First-principles data

Within r2SCAN, Rb3La2AuS4 [R-3m] is found to have a formation energy per atom of -1.79 eV atom⁻¹. MnRuIrSn [F-43m] was studied in r2SCAN, where its formation energy per atom equals -0.29 eV atom⁻¹. Cs1 Sc1 Te2 [I-42d] was studied in r2SCAN, where its formation energy per atom equals -1.35 eV atom⁻¹. Hf6IrGa2 [P-62m] was studied in RPBE, where its ΔE_O* − ΔE_CO* from RPBE equals -0.44 eV. Ag2BiIF4 [P4/mmm] was studied in HSE06, where its formation energy per atom equals -1.58 eV atom⁻¹. Rb4KCuO3 [Immm] was studied in r2SCAN, where its formation energy per atom equals -1.09 eV atom⁻¹. Hf3 N8 Nb3 Zr2 [Cmme] was studied in r2SCAN, where its magnetic moment equals 0.00 μB per atom. Within r2SCAN, Au1 Pd1 Y1 [I4mm] is found to have a mass per unit volume of 10.84 g/cm^3, an E_coh of 4.76 eV atom⁻¹ and an electronic DOS g(E_F) of 0.48 per eV per atom.